Computed values

| Compound | Space group | Case | Method | Seebeck coefficient with 10¹⁹ electrons per cm³ at 900 K from the bands alone [μV/K] | Conductivity mass with 10¹⁹ electrons per cm³ at 900 K [mₑ] | Complexity factor with 10¹⁹ electrons per cm³ at 900 K | Peak power factor with electrons at 900 K for 10 fs [μW/(cm K²)] | Peak power factor with electrons at 900 K for 10 fs along the best axis [μW/(cm K²)] | Ratio of the best axis's peak power factor with electrons at 900 K to the worst axis's at that doping |
|---|---|---|---|---|---|---|---|---|---|
| ZnWO4 | P2/c | temperature: 900, bands: hse06, doping: 19 | Boltzmann transport at a constant relaxation time (r2SCAN's bands fitted to HSE06's, with spin-orbit coupling) | -517 | 2.20 | 0.8 | 22.4 | 25.5 | 1.4 |
| Cs2P2S6 | Immm | temperature: 900, bands: hse06, doping: 19 | Boltzmann transport at a constant relaxation time (r2SCAN's bands fitted to HSE06's, with spin-orbit coupling) | -518 | 1.81 | 1.0 | 23.2 | 40.6 | 4.1 |